Within PBE, La2FeAlO6 (#123) is found to have an energy of formation of -2.79 eV/atom. La2PdNiGa4 (#38) was studied in revPBE, where its energy of formation equals -0.67 eV/atom.